In2Ba2Sb3 (C2/m) was studied in DFT-r2SCAN, where its shear modulus equals 13 GPa and its elastic modulus (E) equals 34 GPa.

Zr4AsTe5 (C2/m) was studied in r²SCAN+rVV10, where its shear modulus equals 38 GPa and its elastic modulus (E) equals 94 GPa.

W2FeLi2O8 (P-1) was studied in r²SCAN+rVV10, where its shear modulus equals 60 GPa and its elastic modulus (E) equals 154 GPa.

Al5InSr5 (P-6m2) was studied in DFT-r2SCAN, where its shear modulus equals 22 GPa and its elastic modulus (E) equals 55 GPa.

Within DFT-r2SCAN, CdCo3N (Pm-3m) is found to have a shear modulus of 96 GPa and an elastic modulus (E) of 249 GPa.

Within DFT-r2SCAN, MoTi12Zr3Ba16O48 (Cm) is found to have a shear modulus of 88 GPa and an elastic modulus (E) of 216 GPa.

Within DFT-r2SCAN, Pd2Nb (Immm) is found to have a shear modulus of 80 GPa and an elastic modulus (E) of 214 GPa.

AlSc3C2 (P63/mmc) was studied in DFT-r2SCAN, where its shear modulus equals 41 GPa and its elastic modulus (E) equals 106 GPa.

Within DFT-r2SCAN, Ni2LaB2 (I4/mmm) is found to have a shear modulus of 48 GPa and an elastic modulus (E) of 127 GPa.

Within DFT-r2SCAN, strontium pyrotantalate (Sr2Ta2O7) (Cmc21) is found to have a shear modulus of 75 GPa and an elastic modulus (E) of 187 GPa.

Within DFT-r2SCAN, FeLaGe3 (I4mm) is found to have a shear modulus of 52 GPa and an elastic modulus (E) of 129 GPa.

TbCu2Ga2 (P4/nmm) was studied in DFT-r2SCAN, where its shear modulus equals 42 GPa and its elastic modulus (E) equals 110 GPa.

Within DFT-r2SCAN, GaNi3Mn (Immm) is found to have a shear modulus of 75 GPa and an elastic modulus (E) of 197 GPa.

cubic BaTiO3 (Pm-3m) was studied in r²SCAN+rVV10, where its shear modulus equals 122 GPa and its elastic modulus (E) equals 301 GPa. In the lab, BaTiO3 (Pm-3m) shows a Young's modulus of 120 GPa (cubic, ceramic, above Tc). In the lab, BaTiO3 (P4mm) shows a shear modulus of 38 GPa (ceramic, 298 K, about 99% dense, ultrasonic).

Pd6AuZn (Fm-3m) was studied in DFT-r2SCAN, where its shear modulus equals 49 GPa and its elastic modulus (E) equals 134 GPa.

CoTeO4 (P21/c) was studied in DFT-r2SCAN, where its shear modulus equals 89 GPa and its elastic modulus (E) equals 226 GPa.

Within DFT-r2SCAN, CoBa3O5 (I4/mcm) is found to have a shear modulus of 38 GPa and an elastic modulus (E) of 98 GPa.

Within DFT-r2SCAN, RuMoV2 (Fm-3m) is found to have a shear modulus of 123 GPa and an elastic modulus (E) of 319 GPa.

Within r²SCAN+rVV10, AlBiTeO6 (P312) is found to have a shear modulus of 78 GPa and an elastic modulus (E) of 201 GPa.

Bi8RuSb3S16Br4 (C2/m) was studied in r²SCAN+rVV10, where its shear modulus equals 26 GPa and its elastic modulus (E) equals 66 GPa.

MgZrN2 (I41/amd) was studied in r²SCAN+rVV10, where its shear modulus equals 145 GPa and its elastic modulus (E) equals 352 GPa.

Within DFT-PBEsol, Pd2Bi (I4/mmm) is found to have a shear modulus of 24 GPa and an elastic modulus (E) of 68 GPa.

Within DFT-r2SCAN, V2Zn4O9 (P21) is found to have a shear modulus of 36 GPa and an elastic modulus (E) of 98 GPa.

Within DFT-PBEsol, CaRu2B2 (I4/mmm) is found to have a shear modulus of 48 GPa and an elastic modulus (E) of 124 GPa.